Calculated properties

Pt (platinum), (111)-cut slab, thickness ≈ 14 Å; WC; calculated band gap 0.00 eV
rock-salt strontia(110) [No. 225], d_slab = 3.6 Å; hybrid DFT (HSE06); calculated band gap 2.80 eV; vs measured: bulk SrO (Fm-3m): band gap = 6.0 eV
orthorhombic TiSi (titanium monosilicide) [No. 65], (010) surface, d_slab = 10.3 Å; DFT-PBE; calculated band gap 0.00 eV; vs measured: bulk TiSi (Pnma): band gap = 0 eV (metallic, no gap)
rhombohedral GeSi3C3Sn(11-20) [No. 160], d_slab = 8.4 Å; DFT-PBEsol (remark: doubtful: the gap is so narrow that the bands may be crossed or inverted); calculated band gap 0.04 eV